r2SCAN gives an O atom (bonded to 1 In, 1 Ga and 1 Zn; 3.85 Å from the defect) at interstitial H (charge -1; as a hydroxyl; nearest metals Zn at 2.3 Å, In at 2.4 Å, Zn at 2.4 Å, Zn at 2.5 Å and Zn at 2.8 Å) in amorphous form of InGaZnO4 (remark: not checked against measurements; a learned potential made the glass; it may ionize in a larger cell; metals trap two of the electrons, and in HSE06 such forms are almost never as stable as charge +1; includes a lasting rearrangement of the glass; without the cell's charged background, about 0.2 eV higher per unit of positive charge; with the core hole its sign may differ) an initial-state O 1s binding-energy shift (relative to its element's mean in the defect-free film) of -0.01 eV and an initial-state O 1s binding-energy shift (relative to the same atom without the defect) of 0.27 eV.